{"compound": "WSe2 with 10% WS2, doped with 10^20.7 cm⁻³ Nb, grown at 1100 °C with anion share 0.8", "method": "HSE06 defect energies with mass action", "log₁₀(p/cm⁻³)": 20.70, "log10 dopant solubility [cm^-3]": 20.86, "thermodynamic supersaturation [eV]": -0.107}
{"compound": "ZnTe with Li impurities at 10^17 cm⁻³, grown at 800 °C under conditions corresponding to 1 on a scale from anion-poor (0) to anion-rich (1)", "method": "VASP (PBEsol with hybrid band edges)", "log₁₀(p/cm⁻³)": 17.35, "common logarithm of the compensating charge per cubic centimetre": 15.18, "log10 dopant solubility [cm^-3]": 20.68, "thermodynamic supersaturation [eV]": -0.814}
{"compound": "Ge:Ga (N_Ga = 10^20.33 cm⁻³, T_growth = 900 °C)", "method": "VASP (PBEsol with hybrid band edges)", "log₁₀(p/cm⁻³)": 20.33, "acceptor ionization energy [eV]": 0.00817}
{"compound": "(Mg, Te) co-doped GaP–45% GaAs (10^18.8 cm⁻³ Mg, 10^18.2 cm⁻³ Te) annealed at 500 °C after growth at 1000 °C in 10^−2 bar of hydrogen at anion share 0.78", "method": "Our DFT code (r²SCAN)", "log₁₀(p/cm⁻³)": 18.67, "log10 dopant solubility [cm^-3]": 19.50, "thermodynamic supersaturation [eV]": -0.0765}
{"compound": "beryllium-doped GaAs with a dopant concentration of 10^19.2 cm⁻³, annealed at 375 °C after growth at 1000 °C, an anion share of 0 and a hydrogen partial pressure of 10^−1.5 bar", "method": "VASP (PBEsol with hybrid band edges)", "log₁₀(p/cm⁻³)": 19.20, "common logarithm of the compensating charge per cubic centimetre": 15.94, "log10 dopant solubility [cm^-3]": 19.70, "thermodynamic supersaturation [eV]": -0.257}
{"compound": "GaAs with Mg impurities at 10^18.33 cm⁻³, grown at 800 °C under conditions corresponding to 0.7 on a scale from anion-poor (0) to anion-rich (1)", "method": "VASP (PBEsol with hybrid band edges)", "log₁₀(p/cm⁻³)": 18.33, "common logarithm of the compensating charge per cubic centimetre": 15.73, "thermodynamic supersaturation [eV]": -0.179}
{"compound": "Cd/Te co-doped GaSe (Cd: 10^17.3 cm⁻³, Te: 10^19.5 cm⁻³, growth temperature: 750 °C, anion share: 1)", "method": "VASP (PBEsol with hybrid band edges)", "log₁₀(p/cm⁻³)": 16.38, "common logarithm of the compensating charge per cubic centimetre": 16.57, "thermodynamic supersaturation [eV]": -0.0136}
{"compound": "4H-SiC crystal grown in hydrogen (10^−1 bar, 1700 °C, anion share 1) with Al incorporated at 10^20.26 cm⁻³ and then heat-treated at 1200 °C", "method": "VASP (PBEsol with hybrid band edges)", "remark": "hydrogen from H2 or its compound with the anion, whichever gives it the lower chemical potential", "log₁₀(p/cm⁻³)": 17.63, "common logarithm of the compensating charge per cubic centimetre": 18.46, "thermodynamic supersaturation [eV]": 0.388}
{"compound": "SnO, doped with 10^19.6 cm⁻³ Na, grown at 700 °C with anion share 1", "method": "HSE (33% exact exchange) defect energies in mass action", "log₁₀(p/cm⁻³)": 19.47, "common logarithm of the compensating charge per cubic centimetre": 15.78, "thermodynamic supersaturation [eV]": -0.0383}
{"compound": "SnS, doped with 10^20.11 cm⁻³ Na, grown at 600 °C with anion share 1", "method": "VASP (PBEsol with hybrid band edges)", "log₁₀(p/cm⁻³)": 20.12, "acceptor ionization energy [eV]": 0.00140, "common logarithm of the compensating charge per cubic centimetre": 15.47, "log10 dopant solubility [cm^-3]": 20.41, "thermodynamic supersaturation [eV]": -0.136}
{"compound": "zinc-doped GaSb with a dopant concentration of 10^19.9 cm⁻³, annealed at 400 °C after growth at 700 °C, an anion share of 0.65 and a hydrogen partial pressure of 10^−1 bar", "method": "VASP (PBEsol with hybrid band edges)", "log₁₀(p/cm⁻³)": 19.90, "acceptor ionization energy [eV]": 0.0107, "log10 dopant solubility [cm^-3]": 20.38, "thermodynamic supersaturation [eV]": -0.277}
{"compound": "silicon-doped BP containing 40 mol% BAs, with a dopant concentration of 10^17.15 cm⁻³, after growth in 10^−3 bar of hydrogen at 900 °C and anion share 0 followed by annealing at 575 °C", "method": "VASP (PBEsol)", "log₁₀(p/cm⁻³)": 17.09, "acceptor ionization energy [eV]": 0.0624, "thermodynamic supersaturation [eV]": -0.680}